[rVV10] C26H17F2NO4 [P-1], at 6 GPa: wavenumber of the lowest-lying optical phonon at the Brillouin zone centre (negative if imaginary) = 43.27 cm^-1
[SevenNet-0 (machine-learned potential)] monoclinic Rb₂LaYTe₄ [P2/m]: wavenumber of the lowest-lying optical phonon at the Brillouin zone centre (negative if imaginary) = 24.27 cm^-1
[SevenNet-0 (machine-learned potential)] orthorhombic Fe₃Pd₃Pt₂ [Pmmm]: wavenumber of the lowest-lying optical phonon at the Brillouin zone centre (negative if imaginary) = -60.44 cm^-1
[PET-MAD-S 1.6 (machine-learned potential)] tetragonal Lu₃O₄At [P4/mmm]: wavenumber of the lowest-lying optical phonon at the Brillouin zone centre (negative if imaginary) = 32.75 cm^-1